Simulation summary

| Compound | System | Theory | Remark | Result |
|---|---|---|---|---|
| a free-standing (001) film of 6 cation layers cut from polar orthorhombic (Pca21) Hf0.5Zr0.5O2 | polar axis c, Hf and Zr in alternate planes, with 1 × (O replaced by NH) on each face per 26 Å² cell, faces named by its polarization as cut | r2SCAN+rVV10 | not checked against measurements; the film left that phase as it relaxed, and what it became depends on the search; rough, as the bare film leaves this phase | energy per O-to-NH exchange on the clean film by reaction with NH3 and loss of H2O (products minus reactants) 0.913 eV |
| reaction chd* → cyclo[CH2CHCHCHCHCH]* + H* on Si-terminated C49-TiSi2(021) (axes a < c < b) | chd: 1,3-cyclohexadiene | harmonic transition-state theory on r2SCAN+rVV10//rev-vdW-DF2 | the same calculation in rev-vdW-DF2 missed its lab check on barriers | log10 of the forward rate coefficient in s⁻¹ at 200 °C 3.3; log10 of the forward rate coefficient in s⁻¹ at 300 °C 5.1; log10 of the forward rate coefficient in s⁻¹ at 400 °C 6.3; reactive sticking coefficient at 300 °C (log10) -0.1 |